{"compound": "TiNb2O7", "space_group": "P1", "method": "r²SCAN shifted to the HSE06 gap", "refractive index for 589 nm light polarised at an angle of 34° to the a-axis": 2.25, "RI at 589 nm (vibration direction 37° from b)": 2.26, "RI at 589 nm (14° from the c axis)": 2.30}
{"compound": "LaTbS3", "space_group": "Pnma", "method": "r²SCAN shifted to the HSE06 gap", "refractive index for 589 nm light polarised parallel to the a-axis": 2.80, "refractive index nb at 589 nm": 2.82, "index of refraction along c at a wavelength of 589 nm": 2.85}
{"compound": "Sr3VSi2O8", "space_group": "P-3m1", "method": "r²SCAN+U shifted to the HSE06 gap", "n⊥c (λ = 589 nm)": 1.80, "index of refraction along c at a wavelength of 589 nm": 1.83}
{"compound": "CsPuTeO6", "space_group": "Imma", "method": "r²SCAN shifted to the HSE06 gap", "refractive index for 589 nm light polarised parallel to the a-axis": 2.02, "refractive index nb at 589 nm": 2.35, "index of refraction along c at a wavelength of 589 nm": 2.10}
{"compound": "SrCuF4", "space_group": "Cmc21", "method": "r²SCAN shifted to the HSE06 gap", "refractive index for 589 nm light polarised parallel to the a-axis": 1.60, "refractive index nb at 589 nm": 1.50, "index of refraction along c at a wavelength of 589 nm": 1.49}
{"compound": "K2TaF8", "space_group": "P-1", "method": "r²SCAN shifted to the HSE06 gap", "RI at 589 nm (vibration direction 18° from b)": 1.37, "refractive index for 589 nm light polarised at an angle of 54° to the a-axis": 1.38, "RI at 589 nm (37° from the c axis)": 1.50}
{"compound": "Cs2KPb2Cl7", "space_group": "I4/mmm", "method": "r²SCAN+rVV10 shifted to the HSE06 gap", "n⊥c (λ = 589 nm)": 1.91, "index of refraction along c at a wavelength of 589 nm": 1.88}
{"compound": "CaNbO2N", "space_group": "Pmc2_1", "method": "r²SCAN shifted to the HSE06 gap", "refractive index for 589 nm light polarised parallel to the a-axis": 2.34, "refractive index nb at 589 nm": 2.63, "index of refraction along c at a wavelength of 589 nm": 2.78}
{"compound": "Li5BiS4", "space_group": "Immm", "method": "r²SCAN shifted to the HSE06 gap", "refractive index for 589 nm light polarised parallel to the a-axis": 2.65, "refractive index nb at 589 nm": 2.68, "index of refraction along c at a wavelength of 589 nm": 2.58}
{"compound": "Cs2RbHg3F12", "space_group": "C2", "method": "r²SCAN shifted to the HSE06 gap", "refractive index nb at 589 nm": 0.84, "RI at 589 nm (58° from the c axis)": 1.09, "refractive index for 589 nm light polarised at an angle of 27° to the a-axis": 1.87}
{"compound": "Li2MgPt2O6", "space_group": "C2/m", "method": "r²SCAN shifted to the HSE06 gap", "index of refraction at 589 nm for light polarized perpendicular to the ab-plane": 2.10, "refractive index nb at 589 nm": 2.35, "refractive index for 589 nm light polarised parallel to the a-axis": 2.40}
{"compound": "PdSeO4", "space_group": "C2/c", "method": "r²SCAN shifted to the HSE06 gap", "refractive index nb at 589 nm": 1.90, "refractive index for 589 nm light polarised at an angle of 34° to the a-axis": 1.99, "RI at 589 nm (27° from the c axis)": 2.10}
{"compound": "TlMgAlCl6", "space_group": "P312", "method": "r²SCAN+rVV10 shifted to the HSE06 gap", "n⊥c (λ = 589 nm)": 1.79, "index of refraction along c at a wavelength of 589 nm": 1.82}
{"compound": "Hg3As2Br2", "space_group": "P-1", "method": "r²SCAN+rVV10 shifted to the HSE06 gap", "RI at 589 nm (43° from the c axis)": 3.03, "refractive index for 589 nm light polarised at an angle of 61° to the a-axis": 3.56, "RI at 589 nm (vibration direction 34° from b)": 3.76}
{"compound": "α-SnSe", "space_group": "Pnma", "method": "r²SCAN+rVV10 shifted to the HSE06 gap", "refractive index for 589 nm light polarised parallel to the a-axis": 5.21, "refractive index nb at 589 nm": 5.38, "index of refraction along c at a wavelength of 589 nm": 4.69, "expt.": "refractive index = 3.595 (extrapolated to infinite wavelength), refractive index = 3.8 (at 589 nm)"}
{"compound": "Na3Mg2FeO6", "space_group": "C2/m", "method": "r²SCAN+U shifted to the HSE06 gap", "index of refraction at 589 nm for light polarized perpendicular to the ab-plane": 2.26, "refractive index for 589 nm light polarised parallel to the a-axis": 2.53, "refractive index nb at 589 nm": 2.55}
{"compound": "InPuVCl6", "space_group": "P-31c", "method": "r²SCAN+U+rVV10 shifted to the HSE06 gap", "n⊥c (λ = 589 nm)": 1.91, "index of refraction along c at a wavelength of 589 nm": 1.86}
{"compound": "VC10O6N3H8", "space_group": "C2", "method": "r²SCAN+rVV10 shifted to the HSE06 gap", "RI at 589 nm (64° from the c axis)": 1.70, "refractive index nb at 589 nm": 1.98, "refractive index for 589 nm light polarised at an angle of 23° to the a-axis": 2.01}
{"compound": "NH4Fe(HPO3)2", "space_group": "P6_3mc", "method": "r²SCAN+U+rVV10 shifted to the HSE06 gap", "n⊥c (λ = 589 nm)": 1.74, "index of refraction along c at a wavelength of 589 nm": 1.66}
{"compound": "CaP6N12H4", "space_group": "Cmce", "method": "r²SCAN shifted to the HSE06 gap", "refractive index for 589 nm light polarised parallel to the a-axis": 1.92, "refractive index nb at 589 nm": 1.94, "index of refraction along c at a wavelength of 589 nm": 1.91}
{"compound": "MnSc2NpO8", "space_group": "Cmmm", "method": "r²SCAN shifted to the HSE06 gap", "refractive index for 589 nm light polarised parallel to the a-axis": 2.49, "refractive index nb at 589 nm": 2.22, "index of refraction along c at a wavelength of 589 nm": 2.61}
{"compound": "NaInSn2Br6", "space_group": "P1", "method": "r²SCAN+rVV10 shifted to the HSE06 gap", "RI at 589 nm (8° from the c axis)": 2.20, "refractive index nearly perpendicular to (100) at a wavelength of 589 nm": 2.24, "RI at 589 nm (vibration direction 28° from b)": 2.36}
{"compound": "Ag3TeI", "space_group": "R3", "method": "r²SCAN+rVV10 shifted to the HSE06 gap", "n⊥c (λ = 589 nm)": 3.21, "index of refraction along c at a wavelength of 589 nm": 3.32}
{"compound": "Cu2SiS3", "space_group": "Imm2", "method": "r²SCAN shifted to the HSE06 gap", "refractive index for 589 nm light polarised parallel to the a-axis": 2.95, "refractive index nb at 589 nm": 2.94, "index of refraction along c at a wavelength of 589 nm": 3.24}